{"formula": "amorphous InGaZnO4 with an amorphous HfO2 overlayer", "case": "added F atom (bonded to 2 Hf at 2.04 to 2.11 Å with an angle of 131°; 2.4 Å into the amorphous HfO2 from the interface) at an O vacancy with added 2 F (charge 0; 0.8 Å into the amorphous HfO2 from the interface) in a stack", "xc": "HSE06 ΔSCF", "remark": "atoms' shifts narrowly missed their lab check; one small model of the interface; includes a wider rearrangement of the stack; atoms move off their sites", "core-level F 1s binding energy (on a scale that puts the mean O 1s line of the amorphous HfO2 at 531 eV, calibrated to one measured line of each element) [eV]": 685.82}
{"formula": "amorphous SiO2 with 4.1 OH per nm²", "case": "band of the bend of OH bonded to Si (mixed with the motion of the slab's own bonds; the higher in wavenumber of 2 such; one mode per cell) at the reacting site before the step O-H* + Si(nPr)Cl3 → O-Si(nPr)Cl2* + HCl, 1.5 nm² cell", "xc": "r2SCAN+rVV10", "remark": "not checked against measurements; one small patch, and a learned potential made the glass; less sure, as it couples to atoms that were held", "per-cell infrared absorption intensity for light polarized normal to the surface [km/mol]": 79}
{"formula": "surface-fluorinated monoclinic HfO2(001) bearing 7.6 bridging fluorine atoms per square nanometer", "case": "F atom (bonded to C; one of 3 alike) of intact adsorbed CF4, adsorption density 0.95 nm⁻²", "xc": "r2SCAN on r2SCAN+rVV10 geometries", "remark": "one of several forms of this termination; the surface is metastable, as it has a lower form", "ground-state QTAIM charge of F [e]": -0.65, "final-state Bader charge of F, including the core-hole charge [e]": 0.09, "screening electrons gained by the adsorbate with the core hole (Bader count, which overstates charge transfer)": 0.05, "peak-to-peak variation of the initial-state fluorine 1s shift among like atoms [eV]": 0.09}
{"formula": "Ge-H oxidation of the Ge model cluster Ge(GeH3)3-H by ClO⁻(aq)", "case": "single-step oxidation in 1 M etchant, 3 extra water molecules treated explicitly", "xc": "LC-ωPBE-D3(BJ)/SMD//B3LYP-D4", "remark": "this method missed its lab check", "ΔG of the reactant complex vs. separated reactants (25 °C) [kJ/mol]": 29.5, "Gibbs energy of the transition state relative to the separated reactants (Ge-O forms, H-O forms, Ge-H breaks and O-Cl breaks, 25 °C) [kJ/mol]": 130.0, "ΔG of the product complex vs. separated reactants (25 °C) [kJ/mol]": -309.1}
{"formula": "the reaction Ru(chd)(CO)3* → Ru(chd)(CO)2* + CO* on Ru(10-15) precovered with 1.2 chd per nm²", "case": "1.69 nm² cell, chd: 1,3-cyclohexadiene", "xc": "r2SCAN+rVV10//rev-vdW-DF2", "remark": "the same calculation in rev-vdW-DF2 missed its lab check on clean surfaces' barriers", "transition-state energy relative to the gas-phase reactant [eV]": -4.46, "E_TS(covered) − E_TS(clean), both relative to the gas phase [eV]": 0.22}
{"formula": "HfZrO4 (hafnium zirconium oxide)", "sg": "Pc", "case": "cobalt replacing hafnium, polar orthorhombic phase, Hf and Zr in alternate (001) planes, charge +1, spin 1, about C1 symmetry, nucleus: Zr with 7 O at 2.08 to 2.29 Å, 3.63 Å from the atom with the most spin", "xc": "PBEsol on HSE06 geometries", "remark": "not checked against measurements; a lower, rearranged state exists; the ground state is unsure; another electronic state than HSE06's", "⁹¹Zr nuclear quadrupole coupling constant (NQCC) [MHz]": 30.4}
{"formula": "cassiterite (SnO2)", "case": "calcium replacing tin, charge 0, spin 1, about C2v symmetry, nucleus: Sn with 6 O at 1.99 to 2.08 Å, 4.78 Å from the atom with the most spin, mean of 2 alike", "xc": "DFT-HSE06", "atomic spin population (Voronoi partitioning) [electrons]": 0.000}
{"formula": "Cl loss from adsorbed ScCl3 to give ScCl2* and Cl* on the Al/Sc termination of Al3Sc(111) after preadsorption of 3.4 CH3CH(CH2)CH3/nm²", "case": "periodic surface cell of 1.16 square nanometres", "xc": "optB88-vdW//rev-vdW-DF2", "remark": "the same calculation in rev-vdW-DF2 missed its lab check on clean surfaces' barriers; the saddle has no imaginary mode on a rigid slab; the layer rearranges into a higher form than its reference, and a lower one may exist", "transition-state energy relative to the gas-phase reactant [eV]": -0.99, "E_TS(covered) − E_TS(clean), both relative to the gas phase [eV]": 1.35}
{"formula": "bixbyite In2O3", "sg": "Ia-3", "case": "silicon–zinc complex (Si(In)–Zn(In)), charge +1, spin 1/2, on the In site with 6 O at a mean 2.19 Å and the In site with 6 O at a mean 2.19 Å, about C1 symmetry, nucleus: In with 6 O at 2.12 to 2.33 Å, 2.12 Å from the atom with the most spin", "xc": "r2SCAN on HSE06 geometries", "remark": "a lower, rearranged state exists", "¹¹⁵In nuclear quadrupole coupling constant [MHz]": -85.0, "atomic spin population (Voronoi partitioning) [electrons]": -0.008}
{"formula": "substitutional Pd on one Si site 1.9 Å below the Si-terminated NbSi2(10-12) surface", "xc": "RPBE on rescaled rev-vdW-DF2 geometries", "remark": "the same calculation in rev-vdW-DF2 missed its lab check on pure metals", "substitution energy of Pd for Si relative to bulk Pd and bulk Si [eV]": 1.16, "segregation energy relative to the equivalent site 4.1 Å below the surface (negative if this site is favored) [eV]": -0.24}
{"formula": "lanthanum-doped tetragonal Hf0.75Zr0.25O2 (space group P42/nmc) with La on 12.5% of its cation sites and compensating vacancies on 3.12% of its O sites", "case": "fully relaxed Hf21Zr7La4O62 supercell, one special quasi-random structure", "xc": "HSE06 on r2SCAN+rVV10 geometries", "remark": "the same calculation in r2SCAN+rVV10 missed its lab check; the tetragonal cell is distorted, and is tetragonal only on average; nearer to cubic than to tetragonal", "relative energy (polar Pca2_1 phase = 0) [meV per formula unit]": -20.6}
{"formula": "the reaction SiH(CH3)3* → SiH(CH3)2* + CH3* on Ir(111) precovered with 7.8 Si per nm²", "case": "1.03 nm² cell", "xc": "rev-vdW-DF2", "Si–C distance in the transition state, breaking bond [angstrom]": 2.55, "magnitude of the imaginary vibrational wavenumber at the saddle point, slab kept rigid [cm^-1]": 189, "net atomic Bader charges summed over the adsorbate in the transition state [e]": -0.08, "ΔE_ZPE‡ for the forward reaction [eV]": -0.05}
{"formula": "gas-phase ligand exchange Ru(CH2CHCH2)2(1,5-cyclooctadiene) + BH3 → RuH(CH2CHCH2)(1,5-cyclooctadiene) + BH2CH2CHCH2", "case": "cod: 1,5-cyclooctadiene", "xc": "transition-state theory with Eckart tunneling on PBE0-D3(BJ)//ωB97X-D3(BJ)", "remark": "not checked against measurements; one step's saddle wasn't found in DFT", "log10 of the high-pressure-limit rate constant (cm³ molecule⁻¹ s⁻¹) at 100 °C": -18.6, "log10 of the high-pressure-limit rate constant (cm³ molecule⁻¹ s⁻¹) at 200 °C": -17.5, "log10 of the high-pressure-limit rate constant (cm³ molecule⁻¹ s⁻¹) at 300 °C": -16.8, "log10 of the high-pressure-limit rate constant (cm³ molecule⁻¹ s⁻¹) at 400 °C": -16.2}
{"formula": "Si(111)–CH3 (one Si–CH3 bond on each surface Si)", "case": "reacted N2O (turned into CH3N2O (with CH3 from the slab, on Si)), adsorption density 0.87 nm⁻²", "xc": "r2SCAN on r2SCAN+rVV10 geometries", "remark": "other products may be lower", "change in vacuum level on adsorption (after minus before) [eV]": -0.01}
{"formula": "reaction Hf(NH3)Cp2* → Hf(NH3)(Cp)* + (Cp)* on Hf/N-terminated HfN(100)", "xc": "r2SCAN+rVV10//rev-vdW-DF2", "remark": "the same calculation in rev-vdW-DF2 missed its lab check; the barrier may be far too high, as the path may not begin at the reactant's lowest pose", "activation energy from the adsorbed reactant [eV]": 0.84}
{"formula": "the reaction Co(CH2CHCH2)(CO)3* → Co(CO)3* + CH2CHCH2* on Co/Si-terminated CoSi(100) precovered with 5.1 I per nm²", "case": "1.56 nm² cell", "xc": "harmonic transition-state theory on r2SCAN+rVV10//rev-vdW-DF2", "remark": "the same calculation in rev-vdW-DF2 missed its lab check on clean surfaces' barriers; any barrier to entering the layer is left out; the slab's lower magnetic state isn't used; may be too fast, as any rise to the separated fragments isn't counted", "log10 of the reactive sticking coefficient at 300 °C, neglecting site blocking by the layer": -10.1}